First-principles data

Q: What does rev-vdW-DF2 give for the band of the rock of CH3 bonded to Si (mixed with the antisymmetric Si-C stretch of CH3 bonded to Si; the 2nd highest in wavenumber of 3 such; 2 modes per cell) at the reacting site after the step O-H* + SiMe3(NMe2) → O-SiMe3* + HNMe2 on silicon (100)-(2×1) surface with one OH group and one hydrogen atom per dimer and the groups lined up on one side of the row (simulation cell of 1.2 nm²) (remark: the product may have lower forms)?
A: The harmonic vibrational frequency (intensity-weighted average) is 744 cm-1.

Q: What does rev-vdW-DF2 give for the surface reaction CH3CNHCH3* → CH3CNHCH2* + H* on the Ni-terminated δ-Ni2Si(100) surface (axes b < a < c)?
A: The r(C···H) of the scissile bond in the transition structure is 1.65 angstrom, the imaginary frequency of the transition state (magnitude, rigid slab) is 841 cm-1, the net Bader charge of the adsorbate at the transition state is -0.09 e and the ZPE correction to Ea,fwd is -0.14 eV.

Q: What does HSE06 ΔSCF on r2SCAN geometries give for Cl on O's site next to F on O's site in monoclinic ZrO2 (P21/c) (charge +2, on the O site with 3 Zr at 2.05 to 2.16 Å, atom: Zr with 5 O at 2.01 to 2.27 Å, 1 F at 2.43 Å and 1 Cl at 2.44 Å, 2.4 Å from the defect) (remark: such values missed their lab check, which had only other elements)?
A: The change in zirconium 3d binding energy from its perfect-crystal value is 0.55 eV.

Task: estimate the r2SCAN result for an O atom (bonded to 3 In; 3.42 Å from the defect) at an O vacancy (charge +2; the missing O was bonded to 2 In and 2 Zn; nearest metals In at 2.4 Å, Zn at 2.5 Å, Zn at 2.5 Å, In at 2.7 Å and Zn at 3.0 Å) in amorphous oxide with a metal composition of In:Ga:Zn = 5:1:3 (remark: not checked against measurements; a learned potential made the glass; without the cell's charged background, about 0.2 eV higher per unit of positive charge; with the core hole its sign may differ).
Answer: O 1s binding energy shift in the initial-state approximation, relative to the O mean in the pristine film -0.42 eV and O 1s binding energy shift without final-state effects, relative to the same atom in the absence of the defect 0.11 eV

Q: What does r2SCAN on r2SCAN+rVV10 geometries give for an O atom (bonded to C and Si, and to Si of the surface) of intact adsorbed SiMe3(OEt) on dried amorphous SiO2 substrate with exposed, strained silicon sites and 1.4 × 10¹⁴ free OH groups per cm² (adsorbed at an areal density of 0.69/nm²) (remark: one small patch, and a learned potential made the glass; the surface is metastable, as it has a lower form)?
A: The O Bader charge (ground state) is -1.44 e, the QTAIM charge of O in the presence of the core hole, including the hole's charge is -0.85 e and the core-hole-induced increase in the adsorbate's Bader electron count (overestimates CT) is 0.12.

Task: estimate the r2SCAN result for B interstitial at the (112)[1-10] symmetric tilt GB in θ-CuAl2 (energetically preferred site, 0.83 nm² of boundary area per solute atom).
Answer: shortest B-Al distance from the solute 2.08 angstrom, shortest B-Cu distance from the solute 2.24 angstrom, Bader charge on the B solute atom -2.65 e and Voronoi cell volume of the B solute 10.4 Å³

Task: estimate the r2SCAN + SOC + Boltzmann transport with a constant mean free path result for Rh2Ge (Pnma) (r2SCAN structure, axes b < a < c) (remark: the same calculation in r2SCAN missed its lab check).
Answer: ordinary low-field Hall coefficient RH for B ∥ a at 295 K (negative for electrons) 1.80 ×10⁻¹⁰ m³/C, ordinary RH at 295 K (H ∥ b, low-field limit, negative if electron-like) -1.62 ×10⁻¹⁰ m³/C, weak-field ordinary Hall constant at 295 K for a c-axis field (positive if hole-like) -3.52 ×10⁻¹⁰ m³/C and ordinary ⟨RH⟩ (295 K, B → 0, orientation average) -1.11 ×10⁻¹⁰ m³/C

Task: estimate the RPBE//rev-vdW-DF2 result for the reaction SiF3* → SiF2* + F* on Mo(111) (remark: not checked against measurements).
Answer: energy change of the surface reaction, each species adsorbed on its own -0.16 eV

Q: What does rev-vdW-DF2 give for an ordered monolayer of the amine C6H7N (R-NH2 → RNH2*, R = phenyl) on bare Cu(111) (5.21 molecules per nm², 2 per cell) (remark: not every molecule is bonded to the surface)?
A: The average number of bonds to the surface is 0.5 per molecule and the d(N_mol–Cu_surf) is 2.18 angstrom.

Q: What does HSE06 on r2SCAN geometries give for a Ga atom (bonded to 4 O at 1.81 to 1.90 Å) in a-GaZnO (Ga:Zn = 1:1) (defect-free quenched configuration #2) (remark: such values missed their lab check; a learned potential made the glass)?
A: The ⁷¹Ga quadrupole coupling constant (C_Q) is 25.4 MHz.

Task: estimate the PBE0-D3(BJ) result for the gas-phase reaction Zr(OEt)4 + HF → ZrF(OEt)3 + EtOH (remark: not checked against measurements).
Answer: reaction enthalpy change, ΔH_rxn (298 K) -46.2 kJ/mol and ΔrS(298 K, 1 bar) 39 J/(mol K)

Task: estimate the transition-state theory on r2SCAN+rVV10 result for the reaction [C4H9S]* + CoCp(CO)2 → [C4H9S]Co(C5H5)(CO)* + CO (CoCp(CO)2 = dicarbonyl(cyclopentadienyl)cobalt) at a full inhibitor layer of butanethiol (bound by BuSH → C4H9S* + ½ H2; 5.7 per nm²), less one molecule per cell, on clean ruthenium (0001) surface (1.57 nm² surface unit cell, gas-phase pressure of 10 Pa) (remark: not checked against measurements; from a constrained structure, not a true saddle; the top may be a constrained point on the way into the layer; with estimated vibrations).
Answer: log10 of the prefactor of the reaction from the adsorbed state in s⁻¹ at 250 °C 12.1 and log k (base 10, k in s⁻¹) for the surface reaction from the adsorbed state at 250 °C 1.5

Task: estimate the detailed balance with unit sticking on rev-vdW-DF2 result for cyclo[C(CH3)CH2CH2CH2CH]/PtSi(011), Si-terminated (axes b < a < c) (remark: this method missed its lab check on binding energies).
Answer: log10 of the desorption rate constant in s⁻¹ at 200 °C 0.2, log10 of the desorption rate constant in s⁻¹ at 300 °C 3.4 and log10 of the desorption rate constant in s⁻¹ at 400 °C 5.6

Q: What does B3LYP-D4/C-PCM give for aqueous Si(NH2)2F-NHSiH3 (before any attack on the bond shown by the dash)?
A: The Si–N distance to the leaving group is 1.715 angstrom.

Q: What does LAK on r2SCAN geometries give for an H atom (neighbours In at 1.87 Å (which has 5 O), In at 2.11 Å (5 O); nearest O at 2.40 and 2.50 Å) at an O vacancy holding one H (charge 0; as H on metal; the missing O was bonded to 4 In; nearest metals In at 2.0 Å, In at 2.2 Å, In at 2.2 Å, In at 2.7 Å and Zn at 3.6 Å) in a-InZnO (In:Zn = 2:1) (remark: a learned potential made the glass; it may ionize in a larger cell; this form is never the stable one in HSE06)?
A: The s-orbital spin population in the atom's PAW sphere is 0.006 electrons.

Task: estimate the harmonic transition-state theory on rev-vdW-DF2 result for *CNH → *CN + *H on the Co/Si-terminated CoSi(100) facet (remark: this method missed its lab check on barriers).
Answer: log10 of the rate constant of the forward reaction in s⁻¹ at 200 °C 1.8, log10 of the rate constant of the forward reaction in s⁻¹ at 300 °C 3.5, log10 of the rate constant of the forward reaction in s⁻¹ at 400 °C 4.7 and common logarithm of the rate constant of the back reaction in s⁻¹ per site, at 300 °C and unit coverages 7.7

Task: estimate the ωB97X-D3(BJ) result for gaseous AlCl(PH3)⁻ (doublet, anion of: chloro(phosphine)aluminium).
Answer: zero-point energy 0.709 eV, lowest harmonic frequency 50 cm-1 and highest vibrational frequency in the harmonic approximation 2453 cm-1

Task: estimate the r2SCAN result for an In atom (bonded to 5 O; 3.61 Å from the defect) at interstitial H (charge +1; as a hydroxyl; nearest metals Ga at 2.5 Å, Zn at 2.5 Å, Zn at 2.9 Å, In at 3.1 Å and In at 3.4 Å) in amorphous InGaZnO4 of low density (5.24 g/cm³) (remark: such values missed their lab check, which had only other elements; a learned potential made the glass).
Answer: ¹¹⁵In NQCC (C_Q) -219 MHz and electric-field-gradient (EFG) asymmetry η 0.81

Task: estimate the ωB97M-V/C-PCM//B3LYP-D4 result for the aqueous Si(OH)3-CH2SiH3 + H3O⁺ acid hydrolysis reaction (Si–C cleavage, cluster model of SiC or SiCO) (1 further explicit water, etchant at 1 mol/L, an alternative to the lowest path found, direct path with no adduct) (remark: this method missed its lab check; with so few waters the separated reactants lie too high, so the etchant seems too reactive).
Answer: Gibbs free energy barrier at 25 °C (largest rise from the reactants or any preceding minimum) 143.1 kJ/mol

Q: What does r2SCAN give for wurtzite AlN with Y on 33.3% of the cation sites ((0001) film at -3% biaxial strain, one quasi-random Al32Y16N48 cell, single domain) (remark: the same calculation in r2SCAN+rVV10 missed its lab check)?
A: The piezoelectric charge constant d33,f of a clamped film, perpendicular to the film plane is 4.59 pm/V.

Q: What does HSE06 on r2SCAN geometries give for an O atom (bonded to 2 In and 1 Ga; 2.95 Å from the defect) at an O vacancy (charge 0; the missing O was bonded to 2 Ga and 1 Zn; nearest metals Ga at 1.4 Å, Ga at 1.5 Å, Zn at 2.1 Å, Ga at 2.8 Å and Ga at 3.7 Å) in amorphous In-Ga-Zn oxide (In:Ga:Zn = 2:1:1) (remark: such values missed their lab check; a learned potential made the glass)?
A: The nuclear quadrupole coupling constant C_Q of ¹⁷O is 5.13 MHz.

Task: estimate the PBE0-D3(BJ)//ωB97X-D3(BJ) result for the gas-phase dissociative ionization e⁻ + GaMe2I → GaMe2⁺ + I + 2 e⁻ (remark: not checked against measurements).
Answer: thermodynamic threshold (T = 0 K) 9.35 eV

Task: estimate the RPBE ΔSCF on r2SCAN+rVV10 geometries result for an F atom (bonded to Ti of the surface; one of 2 alike) of reacted XeF2 (split into Xe (with no bond to the surface) and 2 × F (on Ti)) on (111)-oriented TiN with O on every N site of the next growth layer and H attached to one of every three such O atoms (adsorbed at an areal density of 1.08/nm²) (remark: its lab check passed, but had no case like this; an idealized termination; other products may be lower).
Answer: binding energy of the F 1s photoemission line (zero at the Fermi level, calibrated using one measured line) 684.64 eV

Q: What does r2SCAN + Boltzmann transport with a constant relaxation time give for CaIrIn4 (Pmma, orthorhombic) (crystal structure from r²SCAN, cell edges b, c, a in order of increasing length) (remark: this method missed its lab check on Hall coefficients for a constant mean free path)?
A: The ordinary low-field Hall coefficient RH for B ∥ a at 295 K (negative for electrons) is 9.59 ×10⁻¹⁰ m³/C, the ordinary RH at 295 K (H ∥ b, low-field limit, negative if electron-like) is 10.7 ×10⁻¹⁰ m³/C, the weak-field ordinary Hall constant at 295 K for a c-axis field (positive if hole-like) is 7.78 ×10⁻¹⁰ m³/C and the ordinary ⟨RH⟩ (295 K, B → 0, orientation average) is 9.37 ×10⁻¹⁰ m³/C.